DFT results

We ran r²SCAN on interstitial Ag in Li3Cd28VSe32 (P-42m) and found that its E_bind (single Ag interstitial) is 0.11 eV, its volume change on inserting one Ag atom is 13.9 Å3 and its change in total magnetization of the cell upon insertion of one Ag atom is 1 Bohr magnetons.
We ran r²SCAN on the point defect Agᵢ in TlBa₂F₇ (P2₁2₁2₁, no. 19) and found that its E_bind (single Ag interstitial) is -1.32 eV, its volume change on inserting one Ag atom is 11.8 Å3 and its change in total magnetization of the cell upon insertion of one Ag atom is 1 Bohr magnetons.